Relaxed structures from a DFT study of the aqueous cleavage of the Hf-O bond of HfF3-OHf(OH)3 (a cluster model of HfO2) by H3PO4; 3 further explicit waters

They can include metastable forms and fragments. Learned potentials proposed many of the starting structures.

The reactants' complex (3 F, 12 H, 2 Hf, 11 O and 1 P atoms, singlet), relaxed in B3LYP-D4 in a continuum of water:
29
pbc="F F F"
O -2.238 2.201 1.613
Hf -0.918 1.372 0.395
O -2.115 0.16 -0.717
O 0.59 1.036 -1.231
O -0.138 -0.042 1.551
Hf 1.609 -0.7 2.087
F 2.378 1.122 2.515
F 1.665 -1.248 3.989
F 2.885 -0.882 0.582
O -1.377 -2.281 -0.973
P 0 -2.576 -1.696
O 0.873 -3.408 -0.793
O -0.374 -3.581 -2.9
O 0.579 -1.307 -2.266
O -1.277 3.176 -0.966
O 0.746 2.744 1.143
O 1.196 -2.821 1.651
H -2.763 2.998 1.749
H -1.672 -1.303 -0.922
H 0.598 0.097 -1.632
H -0.895 -3.166 -3.609
H -2.835 0.454 -1.292
H 1.511 1.276 -1.043
H -1.601 4.016 -0.601
H -0.655 3.4 -1.678
H 1.185 3.359 0.534
H 1.453 2.285 1.657
H 1.043 -3.081 0.664
H 0.545 -3.299 2.189

The products' complex (3 F, 12 H, 2 Hf, 11 O and 1 P atoms, singlet), relaxed in B3LYP-D4 in a continuum of water:
29
pbc="F F F"
O -0.771 1.97 -0.718
Hf -0.821 0.465 -2.333
O -0.596 2.005 -3.578
O -1.499 -0.784 -3.664
O 0.982 -0.317 -1.866
Hf 2.237 -0.961 1.797
F 3.517 0.132 2.83
F 3.539 -1.758 0.522
F 2.193 -2.532 2.994
O -1.715 0.199 3.711
P -0.952 0.231 2.298
O -1.14 1.634 1.78
O 0.536 -0.094 2.607
O -1.512 -0.864 1.393
O 2.197 0.712 0.266
O -2.348 -0.248 -0.929
O 0.73 -1.894 0.394
H -0.202 2.746 -0.829
H -0.454 2.917 -3.285
H -2.057 -1.352 -4.204
H 1.571 -0.696 -2.537
H -1.671 -0.658 4.167
H -0.928 1.834 0.288
H 1.794 0.43 -0.608
H 1.718 1.513 0.535
H -2.053 -0.476 0.031
H -2.899 -0.983 -1.245
H 0.795 -1.515 -0.518
H -0.191 -1.656 0.703

An intermediate (3 F, 12 H, 2 Hf, 11 O and 1 P atoms, singlet), relaxed in B3LYP-D4 in a continuum of water:
29
pbc="F F F"
O -1.77 1.671 -0.35
Hf -1.471 -0.142 0.528
O -2.918 -0.241 1.83
O -0.83 -2.296 0.921
O -0.123 -0.502 -1.119
Hf 1.992 -0.994 -1.142
F 3.911 -1.517 -1.073
F 1.92 -1.267 -3.101
F 1.308 -2.835 -0.628
O 0.342 2.654 -1.494
P 1.741 2.465 -0.782
O 2.273 1.054 -1.127
O 1.467 2.512 0.778
O 2.666 3.56 -1.169
O 0.045 0.52 1.775
O -2.919 -1.173 -0.919
O 2.17 -0.789 1.093
H -2.377 2.336 0.004
H -3.712 -0.461 2.326
H -0.053 -2.631 0.411
H -0.347 0.066 -1.873
H -0.482 2.27 -1.032
H -0.701 -2.569 1.844
H -0.117 0.639 2.722
H 0.902 1.77 1.161
H -2.73 -1.165 -1.872
H -3.874 -1.025 -0.822
H 1.373 -0.313 1.495
H 2.312 -1.595 1.613

An intermediate (3 F, 12 H, 2 Hf, 11 O and 1 P atoms, singlet), relaxed in B3LYP-D4 in a continuum of water:
29
pbc="F F F"
O -2.311 1.825 1.992
Hf -1.099 1.109 0.571
O -2.352 -0.014 -0.592
O 0.548 1.086 -1.024
O -0.22 -0.39 1.425
Hf 1.292 -1.712 1.638
F 3.082 -2.657 1.495
F 1.871 -0.911 3.385
F 0.296 -3.186 2.528
O -1.478 -2.306 -1.269
P 0.068 -2.317 -1.565
O 0.855 -2.554 -0.283
O 0.288 -3.665 -2.389
O 0.483 -1.109 -2.355
O -1.83 2.891 -0.745
O 0.43 2.674 1.258
O 2.482 -0.081 0.559
H -2.247 1.643 2.94
H -1.862 -1.38 -1.017
H 0.514 0.264 -1.628
H -0.136 -3.673 -3.264
H -3.012 0.369 -1.187
H 0.699 1.867 -1.58
H -1.754 2.819 -1.711
H -1.53 3.787 -0.519
H 1.373 2.462 1.154
H 0.324 3.028 2.157
H 3.291 -0.328 0.084
H 1.936 0.46 -0.059

An intermediate (3 F, 12 H, 2 Hf, 11 O and 1 P atoms, singlet), relaxed in B3LYP-D4 in a continuum of water:
29
pbc="F F F"
O -1.484 2.045 1.99
Hf -0.452 1.414 0.404
O -1.642 -0.193 -0.184
O 0.611 1.545 -1.545
O 0.864 0.229 1.197
Hf 1.329 -1.653 1.778
F 1.087 -1.211 3.72
F 3.311 -1.479 1.867
F 1.285 -3.631 2.237
O -0.519 -1.875 -1.81
P 1.055 -1.917 -1.695
O 1.448 -2.282 -0.269
O 1.461 -3.119 -2.658
O 1.7 -0.682 -2.246
O -1.885 2.791 -0.831
O 0.766 3.333 0.638
O -0.912 -1.994 1.611
H -2.087 2.796 2.074
H -2.575 -0.048 -0.4
H 0.247 2.007 -2.316
H 1.173 -3.999 -2.357
H -0.981 -1.202 -1.198
H 1.056 0.689 -1.869
H -2.761 2.973 -0.452
H -2.03 2.627 -1.777
H -1.343 -1.379 0.949
H 1.621 3.41 0.182
H 0.892 3.693 1.532
H -1.234 -2.89 1.429

An intermediate (3 F, 12 H, 2 Hf, 11 O and 1 P atoms, singlet), relaxed in B3LYP-D4 in a continuum of water:
29
pbc="F F F"
O 2.892 0.93 -2.424
Hf 1.125 0.685 -1.602
O -0.123 0.837 -3.126
O 0.774 2.52 -0.758
O -1.099 0.168 -0.356
Hf -1.391 0.783 1.906
F -3.322 0.789 1.436
F 0.545 1.275 2.271
F -1.849 1.183 3.776
O 1.211 -2.323 1.46
P -0.282 -2.387 1.312
O -0.99 -1.208 2.068
O -0.758 -3.727 2.048
O -0.787 -2.38 -0.131
O 1.891 0.02 0.384
O 1.056 -1.569 -1.835
O -1.212 2.708 0.846
H 3.151 1.091 -3.342
H -0.861 0.342 -3.503
H 1.496 3.112 -0.5
H -1.785 0.528 -0.944
H -1.153 -0.845 -0.41
H -1.711 -3.91 1.971
H 1.564 0.589 1.122
H 1.738 -0.915 0.717
H 1.897 -2.038 -1.711
H 0.389 -2.018 -1.229
H -1.987 3.047 0.368
H -0.419 2.714 0.185

The products' complex (3 F, 12 H, 2 Hf, 11 O and 1 P atoms, singlet), relaxed in B3LYP-D4 in a continuum of water:
29
pbc="F F F"
O 0.944 -2.356 1.611
Hf -0.978 -1.834 1.155
O -0.805 -0.027 2.125
O -0.607 -2.467 -0.77
O -2.071 -3.17 2.103
Hf -0.218 2.245 -1.144
F -2.104 1.573 -0.957
F -0.45 2.14 -3.107
F -0.459 4.203 -0.97
O 3.076 0.418 -1.781
P 2.035 -0.359 -1.044
O 0.724 0.435 -0.828
O 2.586 -0.781 0.371
O 1.624 -1.679 -1.799
O -2.717 -0.71 0.235
O 1.923 2.809 -1.493
O -0.215 2.234 1.074
H 1.222 -2.521 2.524
H -0.279 -0.06 2.939
H -0.683 2.933 1.559
H -2.414 -3.101 3.005
H 0.74 -2.061 -1.434
H 1.976 -1.413 0.896
H -2.522 0.154 -0.208
H -3.281 -1.21 -0.379
H 2.524 2.038 -1.709
H 2.178 3.566 -2.044
H -0.458 1.336 1.514
H -1.291 -2.335 -1.443

The products' complex (3 F, 12 H, 2 Hf, 11 O and 1 P atoms, singlet), relaxed in B3LYP-D4 in a continuum of water:
29
pbc="F F F"
O 1.555 -2.158 1.403
Hf -0.345 -2.237 0.647
O -0.995 -4.001 1.235
O -0.91 -0.749 1.953
O 0.418 -2.172 -1.258
Hf -0.907 2.208 -0.8
F -2.284 0.837 -1.314
F -2.017 3.811 -0.454
F -0.62 2.545 -2.73
O 2.89 1.902 -0.912
P 2.15 0.654 -0.56
O 0.62 0.86 -0.473
O 2.647 0.112 0.833
O 2.363 -0.498 -1.616
O -2.264 -1.641 -0.399
O 0.831 3.589 -0.427
O -1.35 1.68 1.303
H 2.178 -2.88 1.232
H -0.979 -4.825 0.727
H -1.185 0.704 1.593
H -0.188 -2.144 -2.013
H 1.629 -1.211 -1.54
H 2.251 -0.796 1.097
H -2.303 -0.727 -0.78
H -3.081 -1.757 0.115
H 0.833 4.492 -0.783
H 1.713 3.172 -0.635
H -2.166 1.985 1.731
H -0.485 -0.756 2.825

The reactants' complex (3 F, 12 H, 2 Hf, 11 O and 1 P atoms, singlet), relaxed in B3LYP-D4 in a continuum of water:
29
pbc="F F F"
O -2.28 2.175 1.513
Hf -0.917 1.406 0.347
O -2.08 0.219 -0.836
O 0.602 1.019 -1.26
O -0.126 -0.008 1.507
Hf 1.608 -0.683 2.048
F 2.41 1.13 2.461
F 1.647 -1.207 3.958
F 2.883 -0.896 0.544
O -1.369 -2.247 -0.977
P -0.002 -2.584 -1.701
O 0.848 -3.432 -0.79
O -0.401 -3.588 -2.898
O 0.608 -1.333 -2.278
O -1.184 3.249 -0.99
O 0.747 2.752 1.14
O 1.186 -2.81 1.645
H -2.943 2.713 1.955
H -1.651 -1.264 -0.961
H 0.612 0.077 -1.654
H -0.908 -3.165 -3.611
H -3.039 0.333 -0.888
H 1.521 1.253 -1.057
H -1.44 4.098 -0.594
H -0.529 3.448 -1.678
H 1.167 3.413 0.566
H 1.465 2.291 1.637
H 1.029 -3.083 0.662
H 0.534 -3.277 2.19
